Calculated properties

| Crystal | Symmetry | Case | Functional | Remark | Result |
|---|---|---|---|---|---|
| Na3MoO4 | I-42m | on the lattice of Na3CrO4 | HSE | - | largest single-site spin moment (m_max) 0.741 Bohr magnetons |
| NiMoF6 | R-3 | - | SOGGA | - | largest single-site spin moment (m_max) 1.504 Bohr magnetons |
| EuFCl | P4/nmm | -1% uniaxial deformation along [001] | HSE | - | largest single-site spin moment (m_max) 6.725 Bohr magnetons |
| VMgF6 | C2/m | ordered C2/m structure with 100% unlike-atom pairs | HSE | - | largest single-site spin moment (m_max) 0.837 Bohr magnetons |
| CuSr4O5 | I4/m | - | BEEF-vdW | - | largest single-site spin moment (m_max) 0.516 Bohr magnetons |
| orthorhombic CuSrO2 | - | +2% uniaxial deformation along [010] | HISS | - | largest single-site spin moment (m_max) 0.770 Bohr magnetons; strain energy per atom 2.376 meV atom⁻¹; longitudinal stress in uniaxial tension (+) or compression (−) 2.748 GPa |
| Fe2Ba2OSe2F2 | I4/mmm | - | HSE | - | largest single-site spin moment (m_max) 3.540 Bohr magnetons |
| CuP2MoSe6 | C2 | - | rev-vdW-DF2 | - | largest single-site spin moment (m_max) 2.049 Bohr magnetons |
| SnMnTlKI6 | R3 | lattice parameters set to TlAgMnSnI6 values | RS-DDH | - | largest single-site spin moment (m_max) 4.500 Bohr magnetons |
| BiMnKCl6 | P312 | ↑↓↑↓ spin stacking of (10-10) planes | r²SCAN | - | largest single-site spin moment (m_max) 4.532 Bohr magnetons; ΔE vs. FM start -0.53 meV per Mn atom |
| FeLuSrBaO6 | F-43m | - | TM | - | largest single-site spin moment (m_max) 2.330 Bohr magnetons |
| NiMnGe | P6_3/mmc | AFM ↑↓↑↓ | HSE | - | largest single-site spin moment (m_max) 3.869 Bohr magnetons |
| CuK2C2O6 | Fdd2 | at a pressure of 6 GPa | r²SCAN | - | largest single-site spin moment (m_max) 0.667 Bohr magnetons |
| C10H24N2NiO6 | C2 | at a pressure of 2 GPa | optB86b-vdW+U | - | largest single-site spin moment (m_max) 1.794 Bohr magnetons |
| Mn2MoN | R3m | - | HISS | - | largest single-site spin moment (m_max) 3.088 Bohr magnetons |
| MnMoF5 | C2/c | - | HSE | - | largest single-site spin moment (m_max) 4.644 Bohr magnetons |
| ReRbCsO4 | I-4 | - | r²SCAN | doubtful: two programs disagree under PBEsol | largest single-site spin moment (m_max) 0.607 Bohr magnetons |
| FeBaSeO6 | P312 | lattice parameters set to BaFeTeO6 values | M08-SO | - | largest single-site spin moment (m_max) 2.516 Bohr magnetons |
| MnAs2O6 | P-31m | parallel spins | PBEsol+SOC | - | largest single-site spin moment (m_max) 4.490 Bohr magnetons; magnitude of the largest atomic orbital magnetic moment 0.001 Bohr magnetons |
| Ta2TiYO8 | I-4 | - | r²SCAN | - | largest single-site spin moment (m_max) 0.907 Bohr magnetons |
| CrScNa2Se4 | P2/m | spiral order, spins rotating in 120° steps | AM05 | - | largest single-site spin moment (m_max) 2.964 Bohr magnetons; relative energy (ferromagnetic start = 0) 15.63 meV per Cr atom |
| OsCsF6 | R-3m | +1% uniaxial deformation along [1-100] | GGA-PBEsol | - | largest single-site spin moment (m_max) 2.074 Bohr magnetons |
| RuCrP | Pnma | - | r²SCAN | - | largest single-site spin moment (m_max) 3.268 Bohr magnetons |
| SnFe2Cu6S8 | P-4m2 | +3% (001) biaxial strain, out-of-plane dimension fixed | HSE | not the ground state | largest single-site spin moment (m_max) 3.606 Bohr magnetons |